{"compound": "the aqueous equilibrium [Mg(H2O)6]²⁺ + SO4²⁻ ⇌ [Mg(SO4)(H2O)5] + H2O", "system": "ligand, in any protonation state: sulfate", "method": "PBE0-D3(BJ)/SMD//B3LYP-D4 with no outer waters", "remark": "the same calculation in ωB97M-V/SMD missed its lab check; the method's mean absolute error on like measurements is 8.8 log units", "lg K for complex formation at 25 °C": 9.3}
{"compound": "bare NiSi(010), in the setting Pnma, whose b is the shortest axis", "system": "surface Ni atom (bonded to 5 Si, and to C and Al of the adsorbate; 0.2 Å above the adsorbate-free surface's top heavy atom) beside intact adsorbed AlMe3, coverage 0.89 per nm²", "method": "RPBE ΔSCF on r2SCAN+rVV10 geometries", "remark": "its lab check passed, but had no case like this; the thin slab distorts; the surface is metastable, as it has a lower form; its calibration, in a metal, may not carry over; at best metastable, as a reacted form is lower", "EB(Ni 2p3/2) (EF = 0, calibrated to one experimental line) [eV]": 852.97}
{"compound": "layered hexagonal (held flat) GaN with Mg on 25% of the cation sites and Nb on 12.5% of the cation sites", "system": "stress-free, one quasi-random Ga30Mg12Nb6N48 cell", "method": "DFT-r2SCAN", "remark": "not checked against measurements", "lattice constant a [Å]": 3.419, "lattice constant c [Å]": 4.542}
{"compound": "amorphous In-Ga oxide (In:Ga = 2:1)", "system": "In atom (with a share of the trapped electrons; neighbours O at 2.10, 2.15, 2.25 and 2.27 Å; nearest metal Ga at 2.60 Å; 4.53 Å from the defect) at interstitial H (charge -1; as a hydroxyl; nearest metals Ga at 2.4 Å, In at 2.7 Å, In at 2.8 Å, In at 2.8 Å and In at 3.2 Å)", "method": "DFT-r2SCAN", "remark": "such values missed their lab check, which had only other elements; a learned potential made the glass; it may ionize in a larger cell; metals trap two of the electrons, and in HSE06 such forms are almost never as stable as charge +1", "C_Q (e²qQ/h) of ¹¹⁵In [MHz]": -313, "quadrupole asymmetry parameter η": 0.86}
{"compound": "Si at the Σ7 (21-30) symmetric tilt boundary about [0001] in hcp Ru", "system": "sitting substitutionally on Ru positions, solute excess counted as 3.28 solute atoms per nm²", "method": "PBEsol + Landauer transport", "remark": "the same calculation in r2SCAN missed its lab check on pure metals' clean boundaries; the solute changed the boundary's structure; may not be converged", "segregation-induced change in GB specific resistance [fΩ m²]": 0.211, "resistance–area product (RA) [fΩ m²]": 0.790, "mean electron reflection probability [%]": 53.5, "G/A (Landauer) [×10¹⁵ S/m²]": 0.6775}
{"compound": "otherwise H-covered Ge(001)-2×1", "system": "reaction Cl* + H* → HCl(g) (recombinative desorption; both atoms leave one Ge atom) with both atoms from the first of two neighbouring top atoms that aren't dimerised (GeH-Cl and GeH-H), 2.56 nm² cell", "method": "HSE06-D3(BJ)//r2SCAN+rVV10", "remark": "not checked against measurements", "reaction energy ΔEr to the isolated products [eV]": 1.51, "energy change of reaction up to the adsorbed products [eV]": 1.26, "desorption energy E_des (gaseous product) [eV]": 0.24}
{"compound": "gas-phase dissociation BMeI⁻ → BI⁻ + CH3", "method": "ωB97M-V//ωB97X-D3(BJ)", "remark": "not checked against measurements", "reaction energy for dissociation at 0 K [eV]": 3.54}
{"compound": "isolated Cu atom on substrate-free 1T-TiS2 single layer with a cross-layer S vacancy pair on nearest-neighbour top and bottom sites", "method": "RPBE on r2SCAN+rVV10 geometries", "remark": "not checked against measurements; the empty opening is metastable; assumes that the spin changes freely", "Eb for penetration through the sheet, from the most stable site [eV]": 1.03}
{"compound": "indium monoantimonide", "space_group": "No. 216", "system": "1/2[1-10](111) slip, glide-set plane", "method": "DFT-r2SCAN", "remark": "not checked against measurements", "unstable stacking fault energy γ_usf with in-plane relaxation also allowed [mJ/m²]": 911, "fractional slip displacement at the energy maximum, with lateral as well as normal relaxation": 0.25}
{"compound": "Si-doped Σ7 (321)[-111] symmetric tilt grain boundary in bcc Mo", "system": "solute replacing Mo at 2.0 Å from the GB plane, coverage of 1 atom per 0.93 nm²", "method": "DFT-r2SCAN", "remark": "this method missed its lab check", "energy of the segregated solute minus that of the solute on a substitutional site in bulk Mo [eV]": -0.27}
{"compound": "I-covered Ir(111) at a coverage of 3.9 I atoms/nm², starting from the clean surface", "system": "periodic surface cell, 0.76 nm² in area", "method": "rev-vdW-DF2//r2SCAN+rVV10", "remark": "r2SCAN+rVV10 missed its lab check on level shifts", "vacuum level relative to the Fermi level [eV]": 4.26, "work function change relative to the unmodified surface [eV]": -1.50}
{"compound": "fluorinated bixbyite In2O3(111), with 3.4 bridging F per nm², after adsorbing 4.5 HF per nm²", "system": "1.78 nm² cell", "method": "r2SCAN+rVV10", "remark": "a rebuilt layer, which a real surface needn't reach; from a provisional projection", "mean ICOHP for F-In pairs where the added F binds to 1 In [eV]": -4.83, "average covalent bond order ICOBI between F and In for newly added F bonded to 1 In": 0.48}
{"compound": "4H-carborundum", "space_group": "No. 186", "system": "(P_C + N_C) complex, 4H polytype, charge +1, spin 1/2, on the hexagonal site of C and the hexagonal site of C, about C1 symmetry, nucleus: Si with 3 C at 1.86 to 1.87 Å and 1 N at 1.88 Å, 3.14 Å from the atom with the most spin", "method": "PBEsol on HSE06 geometries", "remark": "sensitive to the k-mesh; rough, as it's sensitive to the k-mesh; the isotropic part lacks core polarization", "isotropic hyperfine interaction with the ²⁹Si nucleus [MHz]": -25.7, "²⁹Si dipolar hyperfine coupling T (A∥ = a_iso + 2T) [MHz]": -2.61}
{"compound": "O-doped Σ7 (321)[-111] symmetric tilt grain boundary in bcc W", "system": "0.94 nm² per solute atom", "method": "DFT-PBEsol", "remark": "only its sign in r2SCAN was checked against measurements", "change in ideal work of separation per segregant atom, Rice-Wang thermodynamic model, segregant at its most favourable site on either fracture surface (negative if embrittling) [eV]": -2.31}
{"compound": "SiCl2N(CH3)2 adspecies on the Si termination of Mo3Si(110)", "method": "rev-vdW-DF2", "remark": "this method missed its lab check", "formation energy with gas-phase CH4, NH3, SiH4, HCl and H2 molecules as reference [eV]": -1.98}
{"compound": "bare (111) face of copper", "system": "inhibitor layer of butanoic acid (bound by nPrCOOH → C4H7O2* + ½ H2), 1.48 nm² of surface per supercell", "method": "RPBE//r2SCAN+rVV10", "remark": "r2SCAN+rVV10 missed its lab check on layers' densities and losses", "saturation uptake per unit area, until sites run out or further molecules gain over 0.6 eV less than the first [molecules per nm²]": 4.7}